Within rev-vdW-DF2, (3-aminopropyl)triethoxysilane adsorbed on bare W(110) (associative (non-dissociative) adsorption at 0.67 nm⁻²) (remark: the same calculation in r2SCAN+rVV10 missed its lab check) is found to have an adsorption energy (negative if bound) of -2.51 eV. SiMe3Cl adsorbed on Si(111), with one H on each top Si atom (associative (non-dissociative) adsorption at 0.87 nm⁻²) was studied in rev-vdW-DF2//r²SCAN+rVV10 (remark: not checked against measurements), where its adsorption energy (negative if bound) equals -0.29 eV.